Simulation summary

Formula  Symmetry  Method  Volume [Å³ per atom]
MgZnSe2  R3m  GAM  26.2
Al2RhPt3Y2  P3m1, no. 156  PET-OMat-S (machine-learned potential)  18.8
AuNa4IBrCl  P2/m, no. 10  optB88-vdW  27.6
CsRbCaCl4  I4mm  PBEsol  33.5